{"compound": "CdSbO2Cl", "space_group": "P21/m", "system": "(110) surface, 6.6 Å film", "method": "HSE06", "computed lowest direct bandgap [eV]": 3.690}
{"compound": "Ge2SbSe3", "space_group": "P21/m", "system": "sheet, 2 layers", "method": "r²SCAN+SOC", "WF [eV]": 5.13}